Calculated properties

Crystal  Space group  Method  Result
Au$_{3}$K$_{7}$O$_{2}$  I4/mmm  DFT (r2SCAN)  mean Bader effective charge Q$_{B}$ of K 0.78 e; mean Bader effective charge Q$_{B}$ of Au -0.84 e; mean Bader effective charge Q$_{B}$ of O -1.48 e
Ag$_{2}$AuNpO$_{6}$  C2/m  r²SCAN+SOC  electronic band gap at the r2SCAN+SOC level 0.24 eV
Li$_{4}$O$_{4}$Pu  C2/m  r²SCAN+U  hull distance 105 meV atom⁻¹; volumetric mass density 5.26 g/cm3
Ca$_{2}$Fe$_{12}$P$_{7}$  Pm  DFT (r2SCAN)  ⟨V$_{Bader}$⟩(Ca) 11.6 Å3; ⟨V$_{Bader}$⟩(Fe) 11.0 Å3; ⟨V$_{Bader}$⟩(P) 16.8 Å3